First-principles data

PBE0-D3(BJ)/SMD//B3LYP-D4 gives the aqueous oxidation of the Si-H bond of Si(OH)3-H by peracetic acid (3 further explicit waters, etchant at 1 mol/L, multistep oxidation) (remark: this method missed its lab check) a ΔG(separated reactants → reactant complex) at 25 °C of 8.2 kJ/mol, a G_rel of the 1st intermediate (adduct, T = 25 °C, referenced to separated reactants) of 60.2 kJ/mol, a free energy of the second transition state (2 hydrogen transfers) with respect to the isolated reactants at 25 °C of 61.9 kJ/mol, a relative Gibbs energy of the adduct INT2 (25 °C, separated reactants as zero) of 43.7 kJ/mol, a Gibbs energy of the third transition state relative to the separated reactants (H-O forms, Si-H breaks, O-O breaks and 2 H transfers, 25 °C) of 82.3 kJ/mol and a relative free energy of the product complex (PC) at 25 °C, with the sum of the isolated reactants set to zero of -439.4 kJ/mol.
LC-ωPBE-D3(BJ)/SMD//B3LYP-D4 gives the aqueous SiH(SiH₃)₂–F + H₃O⁺ acid hydrolysis reaction (Si–F cleavage, cluster model of Si following a halogen etch) (plus 3 explicit H2O, etchant conc. 1 M, proceeding associatively) (remark: this method missed its lab check; probably too high, as the hydronium must stay beside the bond) a ΔG(separated reactants → reactant complex) at 25 °C of 34.5 kJ/mol, a Gibbs free energy of the intermediate (adduct) relative to the separated reactants at 25 °C of 58.8 kJ/mol, a free energy of the second transition state (Si–F bond breaking and 2 hydrogen transfers) with respect to the isolated reactants at 25 °C of 85.9 kJ/mol and a relative free energy of the product complex (PC) at 25 °C, with the sum of the isolated reactants set to zero of 62.0 kJ/mol.
PBE0-D3(BJ)/SMD//B3LYP-D4 predicts that the aqueous cleavage of the Hf-O bond of Hf(OH)3-OSi(OH)3 (a cluster model of a silicate of Hf) by water (hydrolysis in pure water, 3 additional explicit water molecules) (remark: this method missed its lab check; includes the metal's uptake of water; the metal may hold too few waters; forms with a further bridge, which can be much lower, were left out) has a ΔG(separated reactants → reactant complex) at 25 °C of -32.2 kJ/mol, a ΔG(separated reactants → TS) at 25 °C for Hf–O rupture of 11.4 kJ/mol and a relative free energy of the product complex (PC) at 25 °C, with the sum of the isolated reactants set to zero of -15.5 kJ/mol.
ωB97M-V/SMD//B3LYP-D4 predicts that SiCl(OH)₂-Cl + H₃O⁺(aq) (acid hydrolysis, Si–Cl cleavage) (plus 3 explicit H2O, etchant conc. 1 M, proceeding associatively) (remark: this method missed its lab check; probably too high, as the hydronium must stay beside the bond) has a ΔG(separated reactants → reactant complex) at 25 °C of 31.7 kJ/mol, a free energy of the Si–O bond-forming transition state TS1 relative to the isolated reactants at 25 °C of 66.5 kJ/mol, a Gibbs free energy of the intermediate (adduct) relative to the separated reactants at 25 °C of 58.6 kJ/mol, a relative Gibbs energy of TS2 (Si-Cl cleavage and H transfer, 25 °C, separated reactants = 0) of 61.6 kJ/mol and a relative free energy of the product complex (PC) at 25 °C, with the sum of the isolated reactants set to zero of 27.4 kJ/mol.